DFT results

According to GGA-PBEsol, the (11$\bar{2}$0) surface of Cd$_{2}$SSe (R3m, no. 160) (4.2 Å slab) has an ionization energy of 5.85 eV.
According to DFT-LDA, a two-dimensional structure of GeSb$_{2}$S$_{2}$Te$_{2}$ (R3m, no. 160) (2 monolayers) (remark: doubtful) has an ionization energy of 5.29 eV.
At the r²SCAN level, the (001) surface of pyrite-type PtSb$_{2}$ (Pa$\bar{3}$, no. 205) (6.5 Å slab) shows an ionization energy of 4.79 eV.
At the BLYP level, the (001) surface of rock-salt ScN (Fm-3m) (9.0 Å film) shows an ionization energy of 3.35 eV.
According to r²SCAN, a two-dimensional structure of Pt$_{2}$Pd$_{2}$Se$_{4}$TeS$_{3}$ has an ionization energy of 5.61 eV.
At the HSE06@PBE level, a two-dimensional structure of SnGeSe$_{2}$ (Pmc2$_{1}$, no. 26) (2 monolayers) (remark: doubtful) shows an ionization energy of 4.97 eV.
At the HSE06@PBE level, the (11$\bar{2}$0) surface of CdZnSe$_{2}$ (P3m1, no. 156) (12.4 Å slab) shows an ionization energy of 6.28 eV.
According to HSE06+D3(BJ), the (10$\bar{1}$1) surface of ilmenite NaNbO$_{3}$ (8.9 Å slab) has an ionization energy of 7.52 eV.
According to GGA-PBE, a two-dimensional structure of Tl$_{4}$H$_{3}$F (remark: doubtful) has an ionization energy of 4.47 eV.
At the DFT-LDA level, a sheet of β-GaSe (P63/mmc) (3 layers) shows an ionization energy of 5.38 eV. As measured, GaSe (phase not stated) has an ionisation energy of 5.4 eV.
At the r²SCAN level, the (11$\bar{2}$0) surface of AlBN$_{2}$ (P3m1, no. 156) (8.6 Å slab) shows an ionization energy of 5.31 eV.
According to GGA-PBEsol, the (100) surface of Ag2GeS3 (Cmc21) (17.5 Å film) has an ionization energy of 5.58 eV.
According to GGA-PBE, the (010) surface of BiSbO$_{4}$ (Cmmm, no. 65) (7.4 Å slab) has an ionization energy of 6.15 eV.
According to r2SCAN+rVV10, a two-dimensional structure of orthorhombic TlI (number of layers: 1) has an ionization energy of 5.43 eV. As measured, TlI (Cmcm) has an ionisation energy of 5.6 eV (photoelectric emission).
According to GGA-PBEsol, a two-dimensional structure of Mo$_{2}$WS$_{3}$Te$_{3}$ (remark: doubtful) has an ionization energy of 5.83 eV.
According to rev-vdW-DF2, a two-dimensional structure of rhombohedral BN (2 monolayers) (remark: doubtful) has an ionization energy of 6.04 eV.